DFT results

With DFT-HSE06, we obtain for MgAlIn2 in I-4m2 a N(E) within ~0.2 eV of EF of 0.355 states/eV per atom and a mean carrier speed at the Fermi energy of 13.67 10⁵ m/s.

Calculations on In2AlP3 in P-3m1 ((0001) plane strained biaxially by -2%) with vdW-DF3-opt2 yield a N(E) within ~0.2 eV of EF of 0.505 states/eV per atom, a strain energy of 6.809 meV atom⁻¹ and a mean in-plane stress (negative in compression) of -2.753 GPa.

With mBEEF, we obtain for Zr2NiZn in P4/mmm a N(E) within ~0.2 eV of EF of 1.058 states/eV per atom and a mean carrier speed at the Fermi energy of 2.572 10⁵ m/s.

Calculations on Ti4RhPd in P4/mmm with AM05 yield a N(E) within ~0.2 eV of EF of 0.686 states/eV per atom.

With DFT-PBEsol, we obtain for Li4ZnCuAl2 in Cmmm a N(E) within ~0.2 eV of EF of 0.305 states/eV per atom.

With DFT-HSE06, we obtain for Zn2InN in P6_3/mmc a N(E) within ~0.2 eV of EF of 0.274 states/eV per atom.

Calculations on MoS3 in Imma ((001) plane strained biaxially by -2%) with GFN1-xTB (tight binding) yield a N(E) within ~0.2 eV of EF of 0.592 states/eV per atom, a strain energy of 8.566 meV atom⁻¹ and a mean in-plane stress (negative in compression) of -3.298 GPa.

With r2SCAN+D3(BJ)-ATM, we obtain for Ti3Sn in I4/mmm a N(E) within ~0.2 eV of EF of 1.023 states/eV per atom and a mean carrier speed at the Fermi energy of 2.589 10⁵ m/s.

Calculations on LaAuGa6 in P4/mmm with HSE03 yield a N(E) within ~0.2 eV of EF of 0.199 states/eV per atom.

Calculations on ZnPbAs2 in R3m with DFT-HSE06 yield a N(E) within ~0.2 eV of EF of 0.056 states/eV per atom.

Calculations on TiNiSi4 in P4/mmm (ε_biax = +1.6% in the (100) plane, all other strains zero) with DFT-HSE06 yield a N(E) within ~0.2 eV of EF of 0.295 states/eV per atom.

With DFT-r2SCAN, we obtain for ScAuCu in Cmcm a N(E) within ~0.2 eV of EF of 0.487 states/eV per atom, an orientationally averaged unscreened plasma frequency of 4.550 eV and a (ρλ)_avg over directions of 14.62 10⁻¹⁶ Ω m².

With HSE12, we obtain for VRh3 in Pm-3m (+1.5% uniaxial strain along [111]) a N(E) within ~0.2 eV of EF of 0.344 states/eV per atom, a mean carrier speed at the Fermi energy of 6.920 10⁵ m/s, a strain energy of 4.915 meV atom⁻¹ and a uniaxial stress (+ tensile, − compressive) of 7.906 GPa.

Calculations on TiCd2 in P4/nmm (on the lattice of TiAg2) with DFT (LDA) yield a N(E) within ~0.2 eV of EF of 0.580 states/eV per atom.

With DFT-r2SCAN, we obtain for Sc2Cu2C in R-3m (on the lattice of Sc2Ag2C) a N(E) within ~0.2 eV of EF of 0.422 states/eV per atom, an orientationally averaged unscreened plasma frequency of 3.001 eV, an ωp (basal plane) of 3.426 eV, a Drude plasma frequency for light polarized along c of 1.881 eV, a (ρλ)_avg over directions of 22.60 10⁻¹⁶ Ω m² and a ρλ figure of merit for basal-plane transport of 17.89 10⁻¹⁶ Ω m².

Calculations on Ta2GaC in R-3m with DFT (LDA) yield a N(E) within ~0.2 eV of EF of 0.440 states/eV per atom and a mean carrier speed at the Fermi energy of 5.201 10⁵ m/s.

Calculations on TaMoRu3Pt3 in P-6m2 with DFT-HSE06 yield a N(E) within ~0.2 eV of EF of 0.482 states/eV per atom.

Calculations on CaMgZn2Al in I-4m2 with r2SCAN+D3(BJ)-ATM yield a N(E) within ~0.2 eV of EF of 0.458 states/eV per atom.

Calculations on TaWMo2 in C2/m with AM05 yield a N(E) within ~0.2 eV of EF of 0.404 states/eV per atom and a mean carrier speed at the Fermi energy of 7.660 10⁵ m/s.

Calculations on CoCuPd8 in Cmmm (pressure: 6 GPa) with DFT-r2SCAN yield a N(E) within ~0.2 eV of EF of 1.045 states/eV per atom, an electron spin polarization in an energy window around EF of -56.15 % and a maximum atom-resolved spin moment of 2.371 μB.

With vdW-DF, we obtain for Mg3RhAg2 in P4/mmm a N(E) within ~0.2 eV of EF of 0.323 states/eV per atom.

With HSEsol+SOC, we obtain for V5Mo3 in P4/mmm a N(E) within ~0.2 eV of EF of 0.832 states/eV per atom.

With BLYP, we obtain for BaLa in P-6m2 (on the lattice of BaSr) a N(E) within ~0.2 eV of EF of 2.095 states/eV per atom, a mean carrier speed at the Fermi energy of 1.813 10⁵ m/s, an orientationally averaged unscreened plasma frequency of 2.318 eV, an ωp (basal plane) of 2.346 eV, a (ρλ)_avg over directions of 18.84 10⁻¹⁶ Ω m² and a ρλ figure of merit for basal-plane transport of 19.91 10⁻¹⁶ Ω m².

Calculations on ScNbMoGa in P4mm (ε_biax = +1% in the (110) plane, all other strains zero) with optB88-vdW yield a N(E) within ~0.2 eV of EF of 0.718 states/eV per atom, a mean carrier speed at the Fermi energy of 3.035 10⁵ m/s, a strain energy of 2.870 meV atom⁻¹ and a mean in-plane stress (negative in compression) of 2.582 GPa.

With DFT (LDA), we obtain for GaAs in P63/mmc a N(E) within ~0.2 eV of EF of 0.414 states/eV per atom, a mean carrier speed at the Fermi energy of 9.102 10⁵ m/s and an energy difference ΔE with respect to the zincblende phase of 286.6 meV atom⁻¹.

With DFT-PBEsol, we obtain for SrMgIn4Pd2 in Immm a N(E) within ~0.2 eV of EF of 0.395 states/eV per atom.

With vdW-DF2, we obtain for Pd2PtSn in P4/mmm (-1.5% biaxial strain in the (001) plane) (remark: doubtful: the average over energy may be far from the value at the Fermi level itself, and can even change the other way) a N(E) within ~0.2 eV of EF of 0.343 states/eV per atom.

With DFT-HSE06, we obtain for SrAl in Cmcm a N(E) within ~0.2 eV of EF of 0.607 states/eV per atom and a mean carrier speed at the Fermi energy of 4.471 10⁵ m/s.

With optPBE-vdW, we obtain for CuAl5 in Pmmm (at the lattice parameters of AgAl5) a N(E) within ~0.2 eV of EF of 0.384 states/eV per atom.

With DFT-PBEsol, we obtain for BaCu2Al in R-3m (+0.75% uniaxial strain parallel to [0001]) a N(E) within ~0.2 eV of EF of 0.521 states/eV per atom, a mean carrier speed at the Fermi energy of 5.619 10⁵ m/s, a strain energy of 0.232 meV atom⁻¹ and a uniaxial stress (+ tensile, − compressive) of 0.542 GPa.

With DFT-PBEsol, we obtain for CoPt2 in Immm (at the lattice parameters of RhPt2) a N(E) within ~0.2 eV of EF of 1.010 states/eV per atom, a mean carrier speed at the Fermi energy of 3.638 10⁵ m/s, an electron spin polarization in an energy window around EF of -42.25 % and a maximum atom-resolved spin moment of 2.019 μB.

With DFT (LDA), we obtain for Hf2ZrTaN4 in P3m1 a N(E) within ~0.2 eV of EF of 0.343 states/eV per atom.